Pca2₁ ZrO2 with 6.25% Ti on the cation sites, clamped to the polar phase's (001) plane at 0% biaxial strain, in its own lowest orientation, one quasi-random Zr30Ti2O64 cell | LDA (remark: not checked against measurements) | shortest edge of the pseudocubic cell 4.995 Å | middle edge of the pseudocubic cell 5.014 Å | longest edge of the pseudocubic cell 5.201 Å